{"compound": "monoclinic LiBeSc5V2N8", "space_group": "P2/m", "method": "r²SCAN", "modulus of elasticity in shear [GPa]": 158, "modulus of elasticity in tension [GPa]": 376}
{"compound": "trigonal AgSb3Te2", "space_group": "P-3m1", "method": "r²SCAN+rVV10", "modulus of elasticity in shear [GPa]": 26, "modulus of elasticity in tension [GPa]": 68}
{"compound": "CdI2-type cobalt dioxide", "method": "r²SCAN+U", "modulus of elasticity in shear [GPa]": 34, "modulus of elasticity in tension [GPa]": 86}
{"compound": "cubic TiMoMn2", "space_group": "Fm-3m", "method": "r²SCAN", "modulus of elasticity in shear [GPa]": 121, "modulus of elasticity in tension [GPa]": 311}
{"compound": "tetragonal NaIn2Bi", "space_group": "P4/mmm", "method": "r²SCAN", "modulus of elasticity in shear [GPa]": 9, "modulus of elasticity in tension [GPa]": 24}
{"compound": "tetragonal Mo4Co4Si7", "space_group": "I4/mmm", "system": "no spin", "method": "r²SCAN", "modulus of elasticity in shear [GPa]": 125, "modulus of elasticity in tension [GPa]": 322}
{"compound": "trigonal Bi2SnO6", "space_group": "P-31c", "method": "r²SCAN", "modulus of elasticity in shear [GPa]": 59, "modulus of elasticity in tension [GPa]": 153}
{"compound": "orthorhombic nickel germanide", "method": "r²SCAN", "modulus of elasticity in shear [GPa]": 71, "modulus of elasticity in tension [GPa]": 184}
{"compound": "cubic BaSrAlNbO6", "space_group": "F-43m", "method": "r²SCAN", "modulus of elasticity in shear [GPa]": 111, "modulus of elasticity in tension [GPa]": 277}
{"compound": "(NH4)3Ta3Cl10", "space_group": "R-3m", "method": "r²SCAN", "modulus of elasticity in shear [GPa]": 3, "modulus of elasticity in tension [GPa]": 8}
{"compound": "orthorhombic CsNdCdTe3", "space_group": "Cmcm", "method": "r²SCAN+rVV10", "modulus of elasticity in shear [GPa]": 13, "modulus of elasticity in tension [GPa]": 32}
{"compound": "orthorhombic Y2BeO4", "space_group": "Fddd", "method": "r²SCAN", "modulus of elasticity in shear [GPa]": 59, "modulus of elasticity in tension [GPa]": 157}
{"compound": "rhombohedral CoAl3O6", "space_group": "R-3", "method": "r²SCAN", "modulus of elasticity in shear [GPa]": 161, "modulus of elasticity in tension [GPa]": 401}
{"compound": "monoclinic Nb4Tc2O15", "space_group": "C2/c", "method": "r²SCAN", "modulus of elasticity in shear [GPa]": 65, "modulus of elasticity in tension [GPa]": 168}
{"compound": "rhombohedral HgNiO3", "space_group": "R-3c", "method": "r²SCAN", "modulus of elasticity in shear [GPa]": 72, "modulus of elasticity in tension [GPa]": 190}
{"compound": "nitinol austenite", "method": "r²SCAN", "modulus of elasticity in shear [GPa]": 34.5, "modulus of elasticity in tension [GPa]": 97.2, "measured": "Young's modulus = 83 GPa (austenite, approximate value); TiNi (phase not stated): shear modulus = 27 GPa (parent (austenite) phase)"}
{"compound": "cubic TaW2", "space_group": "Fd-3m", "method": "r²SCAN", "modulus of elasticity in shear [GPa]": 95, "modulus of elasticity in tension [GPa]": 255}
{"compound": "Cr2GaN MAX phase", "method": "PBEsol", "modulus of elasticity in shear [GPa]": 87, "modulus of elasticity in tension [GPa]": 225}
{"compound": "CdI2-type silicon disulfide", "method": "r²SCAN+rVV10", "modulus of elasticity in shear [GPa]": 32, "modulus of elasticity in tension [GPa]": 79}
{"compound": "rhombohedral Zn4MnO5", "space_group": "R3m", "method": "r²SCAN+U", "modulus of elasticity in shear [GPa]": 37, "modulus of elasticity in tension [GPa]": 102}
{"compound": "tetragonal Zr3Nb2Sn2As", "space_group": "P4/mmm", "method": "r²SCAN", "modulus of elasticity in shear [GPa]": 40, "modulus of elasticity in tension [GPa]": 110}
{"compound": "orthorhombic RbAg(NO3)F", "space_group": "Pnn2", "method": "r²SCAN", "modulus of elasticity in shear [GPa]": 7, "modulus of elasticity in tension [GPa]": 19}
{"compound": "monoclinic Ba9B60O20", "space_group": "C2", "method": "r²SCAN", "modulus of elasticity in shear [GPa]": 133, "modulus of elasticity in tension [GPa]": 310}
{"compound": "tetragonal MnFeSe2", "space_group": "I-42d", "method": "r²SCAN", "modulus of elasticity in shear [GPa]": 16, "modulus of elasticity in tension [GPa]": 44}